Relaxed structures from a DFT study of the reaction Ga-O-H* + Ti(OMe)4 → Ga-O-Ti(OMe)3* + MeOH (next cycle's ligand exchange; following O-H* + GaMe3 → O-GaMe2* + CH4 and then O-GaMe2* + H2O → O-GaMe(OH)* + CH4 and then O-GaMe(OH)* + H2O → O-Ga(OH)2* + CH4; the grafted Ga is bonded to one O and one OH of the surface) on α-cristobalite SiO2(101) with 4.9 single silanols per nm²

They can include metastable forms, forms that only their symmetry keeps from distorting, and reference structures, such as a clean host or a free molecule. Many lattices were held, and may come from another functional. Learned potentials proposed many of the starting structures, and made any amorphous part.

A slab (3 C, 1 Ga, 25 H, 69 O, 32 Si and 1 Ti atoms), relaxed in r2SCAN+rVV10 with the first 40 atoms held:
131
Lattice="12.8567 0 0 -2.0524 12.6918 0 0 0 27.5" pbc="T T F"
H 7.08 2.814 6
H 3.353 5.987 6
H -0.375 9.16 6
H 8.755 12.333 6
H 1.73 0.184 6.474
H 10.859 3.357 6.474
H 7.132 6.53 6.474
H 3.405 9.703 6.474
O 5.86 1.102 7.332
O 2.133 4.275 7.332
O 11.262 7.448 7.332
O 7.535 10.621 7.332
Si 6.589 2.542 7.355
Si 2.862 5.715 7.355
Si -0.866 8.888 7.355
Si 8.264 12.061 7.355
Si 2.254 0.294 7.843
O 9.266 0.518 7.774
Si 11.383 3.467 7.843
O 5.539 3.691 7.774
Si 7.656 6.64 7.843
O 1.812 6.864 7.774
Si 3.929 9.813 7.843
O 10.942 10.037 7.774
O 0 2.816 7.898
O 9.129 5.989 7.898
O 5.402 9.162 7.898
O 1.675 12.335 7.898
Si 5.232 0.017 8.345
O 2.383 1.84 8.29
Si 1.505 3.19 8.345
O 11.512 5.013 8.29
Si 10.634 6.363 8.345
O 7.785 8.186 8.29
Si 6.907 9.536 8.345
O 4.058 11.358 8.29
O 7.806 2.577 8.414
O 4.078 5.75 8.414
O 0.351 8.923 8.414
O 9.48 12.096 8.414
Si 1.645 8.064 8.848
Si 10.781 11.239 8.85
Si 9.106 1.718 8.858
O 10.408 2.673 8.868
Si 5.377 4.895 8.858
O 6.684 5.845 8.865
O 2.955 9.014 8.868
O -0.774 12.194 8.866
O 5.239 0.665 9.827
O 1.543 3.83 9.822
O 10.648 6.991 9.832
O 6.979 10.158 9.83
O 1.39 7.477 10.329
O 10.58 10.661 10.342
O 8.924 1.142 10.365
O 5.176 4.361 10.371
O 0.097 2.13 11.209
O 5.554 8.44 11.217
O 1.785 11.634 11.205
Si 4.577 0.378 11.27
Si 0.877 3.551 11.258
O 9.253 5.294 11.272
Si 10.013 6.727 11.289
Si 6.336 9.852 11.27
O -0.161 4.741 11.597
O 5.283 11.047 11.583
O 3.577 1.569 11.685
O 8.987 7.92 11.655
Si 1.929 7.65 11.843
Si 9.412 1.324 11.903
Si 5.652 4.539 11.912
O 3.403 7.001 11.949
Si -1.751 10.855 11.862
O -0.286 10.214 12.049
O 10.893 0.736 12.144
O 7.129 3.922 12.107
O 2.078 9.204 12.248
O 9.476 2.876 12.329
Si 4.902 7.466 12.342
O -1.629 12.418 12.254
O 5.781 0.366 12.369
Si 12.45 1.103 12.366
O 2.027 3.569 12.389
Si 8.67 4.278 12.4
O 5.751 6.086 12.381
O 11.193 6.747 12.397
O 7.463 9.882 12.424
Si 1.256 10.6 12.356
Si -0.358 5.862 12.75
Si 5.048 12.2 12.671
O 8.376 0.472 12.839
Si 3.344 2.723 12.812
O 4.623 3.717 12.847
O 0.921 6.851 12.829
Si 8.819 9.062 12.801
O 10.063 10.091 12.829
O 4.954 8.303 13.734
O -0.166 1.807 13.819
O 1.483 11.276 13.783
O 8.823 4.961 13.869
H 4.941 10.444 14.127
O 4.648 11.381 14.089
H 0.742 1.759 14.16
O -0.669 5.139 14.176
H 9.723 5.066 14.205
H -0.78 8.529 14.233
O 2.981 2.117 14.259
H -0.412 4.21 14.256
H 3.217 5.589 14.312
O 8.734 8.418 14.28
H 8.237 7.6 14.38
H 4.326 7.954 14.434
H 3.645 1.569 14.748
Ga 2.809 11.519 14.978
H -0.796 10.066 15.123
C -0.715 8.979 15.228
C 2.922 5.962 15.298
H 1.861 5.728 15.442
O 3.145 7.364 15.362
O 4.793 0.566 15.462
O 0.509 8.641 15.831
H 11.311 8.611 15.836
H 3.514 5.449 16.064
O 3.034 10.175 16.134
H 5.251 0.789 16.276
Ti 2.19 8.602 16.375
O 2.208 8.094 18.101
H 0.285 7.693 18.752
C 1.328 7.592 19.073
H 1.537 6.532 19.258
H 1.463 8.14 20.012

A slab (3 C, 1 Ga, 25 H, 69 O, 32 Si and 1 Ti atoms), relaxed in r2SCAN+rVV10 with the first 40 atoms held:
131
Lattice="12.8567 0 0 -2.0524 12.6918 0 0 0 27.5" pbc="T T F"
H 7.08 2.814 6
H 3.353 5.987 6
H -0.375 9.16 6
H 8.755 12.333 6
H 1.73 0.184 6.474
H 10.859 3.357 6.474
H 7.132 6.53 6.474
H 3.405 9.703 6.474
O 5.86 1.102 7.332
O 2.133 4.275 7.332
O 11.262 7.448 7.332
O 7.535 10.621 7.332
Si 6.589 2.542 7.355
Si 2.862 5.715 7.355
Si -0.866 8.888 7.355
Si 8.264 12.061 7.355
Si 2.254 0.294 7.843
O 9.266 0.518 7.774
Si 11.383 3.467 7.843
O 5.539 3.691 7.774
Si 7.656 6.64 7.843
O 1.812 6.864 7.774
Si 3.929 9.813 7.843
O 10.942 10.037 7.774
O 0 2.816 7.898
O 9.129 5.989 7.898
O 5.402 9.162 7.898
O 1.675 12.335 7.898
Si 5.232 0.017 8.345
O 2.383 1.84 8.29
Si 1.505 3.19 8.345
O 11.512 5.013 8.29
Si 10.634 6.363 8.345
O 7.785 8.186 8.29
Si 6.907 9.536 8.345
O 4.058 11.358 8.29
O 7.806 2.577 8.414
O 4.078 5.75 8.414
O 0.351 8.923 8.414
O 9.48 12.096 8.414
Si 1.645 8.064 8.849
Si 9.106 1.718 8.858
O 10.409 2.673 8.868
Si 5.377 4.895 8.858
O 6.684 5.845 8.865
O 2.955 9.014 8.868
Si 10.781 11.239 8.85
O -0.774 12.194 8.866
O 5.239 0.664 9.827
O 1.542 3.829 9.822
O 10.649 6.993 9.831
O 6.979 10.157 9.831
O 1.391 7.479 10.33
O 10.58 10.66 10.343
O 8.923 1.144 10.365
O 5.176 4.36 10.37
O 0.101 2.126 11.211
O 5.558 8.437 11.22
O 1.788 11.627 11.203
Si 4.577 0.373 11.27
Si 0.878 3.548 11.26
O 9.258 5.291 11.267
Si 10.015 6.725 11.287
Si 6.339 9.85 11.271
O -0.161 4.735 11.602
O 5.285 11.044 11.586
O 3.575 1.561 11.688
O 8.986 7.915 11.654
Si 1.931 7.648 11.844
Si 9.414 1.324 11.902
Si 5.655 4.535 11.91
O 3.406 7.002 11.948
Si -1.752 10.852 11.863
O 10.893 0.734 12.141
O 7.133 3.922 12.104
O -0.287 10.211 12.05
O 9.478 2.876 12.331
Si 4.905 7.464 12.345
O 2.077 9.201 12.256
O -1.629 12.414 12.256
O 5.781 0.363 12.369
Si 12.451 1.1 12.367
O 2.031 3.567 12.389
Si 8.674 4.278 12.398
O 5.75 6.081 12.385
O 11.196 6.747 12.393
O 7.467 9.881 12.425
Si 1.255 10.597 12.357
Si 5.05 12.201 12.669
O 8.377 0.474 12.838
Si 3.347 2.719 12.812
O 4.63 3.708 12.845
Si -0.357 5.86 12.752
O 0.926 6.844 12.829
Si 8.82 9.056 12.801
O 10.063 10.086 12.829
O 4.96 8.299 13.736
O -0.169 1.803 13.82
O 1.481 11.282 13.78
O 8.828 4.967 13.864
H 4.946 10.451 14.134
O 4.652 11.386 14.092
H 0.737 1.752 14.165
O -0.677 5.144 14.179
H 9.727 5.059 14.205
H -0.772 8.516 14.217
O 2.984 2.117 14.261
H -0.407 4.221 14.273
H 3.303 5.585 14.317
O 8.731 8.405 14.277
H 8.275 7.562 14.363
H 4.355 7.94 14.452
H 3.645 1.571 14.754
Ga 2.81 11.517 14.969
C -0.718 8.876 15.248
H -0.881 9.959 15.242
C 2.984 5.934 15.305
H 1.918 5.703 15.416
O 3.215 7.332 15.415
O 4.779 0.55 15.488
H 11.347 8.396 15.832
O 0.536 8.577 15.8
H 3.552 5.396 16.071
O 3.049 10.143 16.094
H 5.299 0.785 16.261
Ti 2.214 8.581 16.368
O 2.266 8.171 18.123
H 3.381 9.574 19.162
C 3.017 8.543 19.251
H 3.879 7.877 19.372
H 2.391 8.469 20.146

A slab (3 C, 1 Ga, 25 H, 69 O, 32 Si and 1 Ti atoms), relaxed in r2SCAN+rVV10 with the first 40 atoms held:
131
Lattice="12.8567 0 0 -2.0524 12.6918 0 0 0 27.5" pbc="T T F"
H 7.08 2.814 6
H 3.353 5.987 6
H -0.375 9.16 6
H 8.755 12.333 6
H 1.73 0.184 6.474
H 10.859 3.357 6.474
H 7.132 6.53 6.474
H 3.405 9.703 6.474
O 5.86 1.102 7.332
O 2.133 4.275 7.332
O 11.262 7.448 7.332
O 7.535 10.621 7.332
Si 6.589 2.542 7.355
Si 2.862 5.715 7.355
Si -0.866 8.888 7.355
Si 8.264 12.061 7.355
Si 2.254 0.294 7.843
O 9.266 0.518 7.774
Si 11.383 3.467 7.843
O 5.539 3.691 7.774
Si 7.656 6.64 7.843
O 1.812 6.864 7.774
Si 3.929 9.813 7.843
O 10.942 10.037 7.774
O 0 2.816 7.898
O 9.129 5.989 7.898
O 5.402 9.162 7.898
O 1.675 12.335 7.898
Si 5.232 0.017 8.345
O 2.383 1.84 8.29
Si 1.505 3.19 8.345
O 11.512 5.013 8.29
Si 10.634 6.363 8.345
O 7.785 8.186 8.29
Si 6.907 9.536 8.345
O 4.058 11.358 8.29
O 7.806 2.577 8.414
O 4.078 5.75 8.414
O 0.351 8.923 8.414
O 9.48 12.096 8.414
Si 1.645 8.064 8.848
Si 10.781 11.239 8.85
Si 9.106 1.718 8.858
O 10.408 2.673 8.868
Si 5.377 4.895 8.858
O 6.684 5.846 8.865
O 2.955 9.014 8.868
O -0.774 12.195 8.865
O 5.24 0.665 9.827
O 1.542 3.83 9.822
O 10.648 6.991 9.832
O 6.981 10.156 9.831
O 1.392 7.477 10.329
O 10.582 10.66 10.342
O 8.922 1.143 10.365
O 5.177 4.361 10.371
O 0.094 2.134 11.21
O 5.556 8.439 11.22
O 1.783 11.633 11.203
Si 4.576 0.377 11.269
Si 0.876 3.553 11.259
O 9.254 5.296 11.273
Si 10.015 6.729 11.29
Si 6.338 9.851 11.271
O -0.159 4.745 11.6
O 5.285 11.047 11.582
O 3.576 1.567 11.684
O 8.988 7.921 11.654
Si 1.931 7.651 11.843
Si 9.413 1.324 11.901
Si 5.654 4.538 11.911
Si -1.75 10.857 11.862
O 3.405 7.004 11.952
O 10.893 0.734 12.14
O 7.132 3.923 12.107
O -0.286 10.213 12.054
O 2.079 9.206 12.249
O -1.626 12.42 12.248
O 9.478 2.877 12.327
Si 4.905 7.466 12.346
O 5.781 0.364 12.368
Si 12.449 1.103 12.365
O 2.028 3.569 12.39
Si 8.672 4.278 12.4
O 5.752 6.084 12.384
O 11.193 6.751 12.398
O 7.464 9.882 12.427
Si 1.256 10.601 12.356
Si 5.05 12.201 12.668
O 8.376 0.475 12.838
Si 3.345 2.722 12.811
O 4.626 3.714 12.846
Si -0.357 5.867 12.752
O 0.925 6.853 12.831
Si 8.822 9.063 12.801
O 10.063 10.094 12.829
O 4.962 8.302 13.737
O -0.17 1.804 13.819
O 1.485 11.28 13.781
O 8.827 4.96 13.869
H 4.945 10.445 14.124
O 4.653 11.382 14.088
H 0.735 1.75 14.166
O -0.671 5.144 14.178
H 9.728 5.057 14.206
H -0.646 8.702 14.223
O 2.985 2.117 14.259
H -0.405 4.219 14.263
H 3.29 5.597 14.327
O 8.741 8.415 14.28
H 8.254 7.59 14.377
H 4.361 7.942 14.457
H 3.647 1.571 14.751
Ga 2.812 11.515 14.971
C 2.976 5.943 15.317
C -0.721 8.61 15.311
H 1.906 5.733 15.425
O 3.234 7.337 15.438
O 4.786 0.552 15.481
H 11.551 7.716 15.552
H -1.246 9.489 15.699
O 0.555 8.514 15.883
H 3.532 5.388 16.079
O 3.051 10.148 16.103
H 5.306 0.789 16.252
Ti 2.245 8.578 16.412
O 2.361 8.186 18.168
H 3.66 9.53 19.067
C 3.112 8.604 19.28
H 3.833 7.828 19.56
H 2.444 8.781 20.13

A slab (3 C, 1 Ga, 25 H, 69 O, 32 Si and 1 Ti atoms), relaxed in r2SCAN+rVV10 with the first 40 atoms held:
131
Lattice="12.8567 0 0 -2.0524 12.6918 0 0 0 27.5" pbc="T T F"
H 7.08 2.814 6
H 3.353 5.987 6
H -0.375 9.16 6
H 8.755 12.333 6
H 1.73 0.184 6.474
H 10.859 3.357 6.474
H 7.132 6.53 6.474
H 3.405 9.703 6.474
O 5.86 1.102 7.332
O 2.133 4.275 7.332
O 11.262 7.448 7.332
O 7.535 10.621 7.332
Si 6.589 2.542 7.355
Si 2.862 5.715 7.355
Si -0.866 8.888 7.355
Si 8.264 12.061 7.355
Si 2.254 0.294 7.843
O 9.266 0.518 7.774
Si 11.383 3.467 7.843
O 5.539 3.691 7.774
Si 7.656 6.64 7.843
O 1.812 6.864 7.774
Si 3.929 9.813 7.843
O 10.942 10.037 7.774
O 0 2.816 7.898
O 9.129 5.989 7.898
O 5.402 9.162 7.898
O 1.675 12.335 7.898
Si 5.232 0.017 8.345
O 2.383 1.84 8.29
Si 1.505 3.19 8.345
O 11.512 5.013 8.29
Si 10.634 6.363 8.345
O 7.785 8.186 8.29
Si 6.907 9.536 8.345
O 4.058 11.358 8.29
O 7.806 2.577 8.414
O 4.078 5.75 8.414
O 0.351 8.923 8.414
O 9.48 12.096 8.414
Si 1.646 8.064 8.849
Si 10.781 11.239 8.849
Si 9.106 1.718 8.858
O 10.408 2.673 8.868
Si 5.377 4.895 8.857
O 6.684 5.845 8.866
O 2.956 9.014 8.868
O -0.774 12.195 8.866
O 5.239 0.668 9.826
O 1.542 3.83 9.822
O 10.646 6.99 9.833
O 6.979 10.16 9.83
O 1.398 7.479 10.331
O 10.58 10.659 10.341
O 8.924 1.139 10.363
O 5.174 4.359 10.369
O 0.092 2.136 11.212
O 5.556 8.438 11.214
O 1.784 11.635 11.199
Si 4.576 0.38 11.269
Si 0.876 3.554 11.259
O 9.249 5.298 11.277
Si 10.011 6.73 11.291
Si 6.335 9.853 11.269
O -0.159 4.747 11.599
O 5.281 11.046 11.585
O 3.575 1.569 11.687
O 8.988 7.926 11.656
Si 1.935 7.654 11.846
Si 9.414 1.323 11.9
Si 5.653 4.535 11.908
Si -1.749 10.857 11.859
O 3.408 7.007 11.964
O -0.285 10.213 12.049
O 10.893 0.733 12.144
O 7.129 3.914 12.102
O -1.625 12.42 12.244
O 9.479 2.876 12.32
Si 4.912 7.465 12.343
O 2.08 9.209 12.253
O 5.78 0.368 12.367
Si 12.45 1.103 12.365
O 2.026 3.571 12.391
Si 8.668 4.274 12.399
O 5.757 6.082 12.377
O 11.191 6.751 12.399
O 7.462 9.885 12.424
Si 1.256 10.605 12.355
Si 5.047 12.203 12.671
O 8.376 0.475 12.836
Si 3.344 2.725 12.813
O 4.625 3.716 12.847
Si -0.358 5.869 12.751
O 0.923 6.857 12.83
Si 8.82 9.069 12.8
O 10.066 10.094 12.828
O 4.989 8.3 13.734
O -0.165 1.799 13.821
O 1.48 11.288 13.777
O 8.814 4.945 13.873
H 4.952 10.46 14.143
O 4.65 11.392 14.094
H 0.743 1.75 14.161
O -0.662 5.148 14.18
H 9.712 5.065 14.207
H -0.681 8.731 14.175
O 2.984 2.122 14.262
H -0.4 4.222 14.264
O 8.743 8.431 14.284
H 8.176 7.663 14.408
H 4.375 7.953 14.448
H 2.337 5.588 14.735
H 3.643 1.568 14.752
H 4.106 5.513 14.9
Ga 2.801 11.512 14.979
C 3.187 5.904 15.349
C -0.732 8.611 15.26
O 3.259 7.321 15.406
O 4.771 0.552 15.484
H 11.569 7.696 15.489
H -1.263 9.468 15.684
O 0.563 8.529 15.798
O 3.043 10.142 16.1
H 5.26 0.78 16.278
H 3.085 5.48 16.354
Ti 2.235 8.55 16.357
O 2.226 8.071 18.091
H 0.29 7.592 18.648
C 1.301 7.665 19.068
H 1.587 6.686 19.466
H 1.288 8.386 19.892

A slab (3 C, 1 Ga, 25 H, 69 O, 32 Si and 1 Ti atoms), relaxed in r2SCAN+rVV10 with the first 40 atoms held:
131
Lattice="12.8567 0 0 -2.0524 12.6918 0 0 0 27.5" pbc="T T F"
H 7.08 2.814 6
H 3.353 5.987 6
H -0.375 9.16 6
H 8.755 12.333 6
H 1.73 0.184 6.474
H 10.859 3.357 6.474
H 7.132 6.53 6.474
H 3.405 9.703 6.474
O 5.86 1.102 7.332
O 2.133 4.275 7.332
O 11.262 7.448 7.332
O 7.535 10.621 7.332
Si 6.589 2.542 7.355
Si 2.862 5.715 7.355
Si -0.866 8.888 7.355
Si 8.264 12.061 7.355
Si 2.254 0.294 7.843
O 9.266 0.518 7.774
Si 11.383 3.467 7.843
O 5.539 3.691 7.774
Si 7.656 6.64 7.843
O 1.812 6.864 7.774
Si 3.929 9.813 7.843
O 10.942 10.037 7.774
O 0 2.816 7.898
O 9.129 5.989 7.898
O 5.402 9.162 7.898
O 1.675 12.335 7.898
Si 5.232 0.017 8.345
O 2.383 1.84 8.29
Si 1.505 3.19 8.345
O 11.512 5.013 8.29
Si 10.634 6.363 8.345
O 7.785 8.186 8.29
Si 6.907 9.536 8.345
O 4.058 11.358 8.29
O 7.806 2.577 8.414
O 4.078 5.75 8.414
O 0.351 8.923 8.414
O 9.48 12.096 8.414
Si 9.105 1.719 8.857
O 10.408 2.675 8.865
Si 5.378 4.891 8.852
O 6.679 5.849 8.867
Si 1.651 8.065 8.854
O 2.955 9.018 8.866
Si 10.781 11.239 8.853
O -0.776 12.197 8.866
O 5.265 0.69 9.801
O 1.53 3.832 9.827
O 10.659 7.009 9.822
O 6.892 10.169 9.833
O 5.185 4.304 10.347
O 8.922 1.154 10.362
O 1.451 7.49 10.352
O 10.597 10.666 10.355
Si 4.575 0.441 11.23
O 0.03 2.2 11.232
O 9.155 5.379 11.23
O 1.732 11.719 11.181
Si 0.844 3.602 11.262
Si 9.965 6.783 11.255
O 5.451 8.567 11.337
Si 6.243 9.985 11.301
O 3.538 1.648 11.531
O -0.153 4.83 11.59
O 8.966 8.008 11.577
O 5.247 11.207 11.64
Si 9.368 1.388 11.904
Si 5.639 4.529 11.885
Si 1.914 7.732 11.888
Si 11.075 10.894 11.888
O 10.838 0.779 12.183
O 9.504 2.964 12.249
O 7.113 3.934 12.162
O 5.749 6.1 12.232
O 3.372 7.094 12.154
O 2.053 9.301 12.227
O -0.306 10.309 12.153
O -1.692 12.467 12.25
O 5.73 0.504 12.351
Si 12.389 1.153 12.374
O 1.987 3.593 12.412
Si 8.658 4.332 12.372
O 11.115 6.787 12.396
Si 4.917 7.472 12.406
O 7.439 10 12.393
Si 1.252 10.705 12.368
Si 3.325 2.728 12.717
Si -0.403 5.945 12.739
Si 8.747 9.119 12.74
O 4.58 3.743 12.829
O 0.843 6.97 12.841
O 10.031 10.104 12.845
Si 4.982 12.327 12.801
O 8.309 0.641 12.865
O -0.193 1.836 13.838
O 8.896 5.029 13.832
O 1.6 11.405 13.772
O 5.096 8.046 13.922
H 0.741 1.823 14.099
O 3.015 1.934 14.114
H 9.812 5.007 14.147
H 3.335 1.019 14.158
O -0.738 5.206 14.157
H 8.682 7.445 14.226
H 5.995 8.276 14.199
O 8.426 8.373 14.154
O 4.668 11.661 14.22
H -0.395 4.311 14.268
Ga 3.077 10.981 14.802
H -0.865 9.757 14.994
H 3.708 8.788 15.132
H 0.612 8.881 15.511
O 3.03 9.352 15.533
C -0.245 9.47 15.849
H 0.445 0.826 16.327
H 1.487 2.275 16.311
O 2.667 12.187 16.275
H 5.449 0.087 16.489
O 0.235 10.634 16.486
H -0.843 8.888 16.556
C 1.109 1.454 16.928
O 2.202 0.709 17.413
Ti 1.076 11.892 17.36
H 0.549 1.866 17.772
O 1.518 11.48 19.042
H 2.871 0.176 20.407
C 1.333 11.9 20.371
H 0.739 11.159 20.916
H 2.307 11.997 20.859
